Calculated properties

DD-r²SCAN predicts that a complex of an interstitial H atom and Ta substituting for Hf in monoclinic HfO2 (space group P2_1/c) (total spin moment of 1 μB in the +1 charge state and 0 μB in the 0 charge state, with a metastable structure in the +1 charge state) (remark: one charge is never the lowest (negative U); a lower electronic state was found; the carrier changes its orbital on the way; one vibration describes it poorly; such barriers missed their lab check, and real ones can be far lower) has an electron capture barrier from Marcus theory (initial charge state +1) of 0.01 eV.